First-principles data

H–Na pair (neutral atoms, isolated), lowest electronic state found, unrestricted calculation by scalar-relativistic r2SCAN => number of spin-up minus spin-down electrons with the atoms 1.2 Å apart 0.00, number of spin-up minus spin-down electrons with the atoms 1.3 Å apart 0.00, number of spin-up minus spin-down electrons with the atoms 1.4 Å apart 0.00
an isolated pair of neutral Ba and La atoms, lowest electronic state found, spin-unrestricted by scalar-relativistic r2SCAN => number of spin-up minus spin-down electrons with the atoms 2.4 Å apart 3, number of spin-up minus spin-down electrons with the atoms 2.6 Å apart 5, number of spin-up minus spin-down electrons with the atoms 2.8 Å apart 5
Ar–Hf pair (neutral atoms, isolated), lowest electronic state found, unrestricted calculation by scalar-relativistic PBE0 (remark: unlike r2SCAN's) => number of spin-up minus spin-down electrons with the atoms 1.5 Å apart 2
Xe–La pair (neutral atoms, isolated), lowest electronic state found, unrestricted calculation by scalar-relativistic r2SCAN => number of spin-up minus spin-down electrons with the atoms 0.35 Å apart 1, number of spin-up minus spin-down electrons with the atoms 0.4 Å apart 1, number of spin-up minus spin-down electrons with the atoms 0.45 Å apart 1, number of spin-up minus spin-down electrons with the atoms 0.5 Å apart 1, number of spin-up minus spin-down electrons with the atoms 0.6 Å apart 1, number of spin-up minus spin-down electrons with the atoms 0.8 Å apart 5